Computed values

alpha-Ti (P63/mmc) by WC => average DOS within approximately ±0.2 eV of the Fermi level 1.109 states/eV per atom, mean magnitude of the group velocity on the Fermi surface 2.679 10⁵ m/s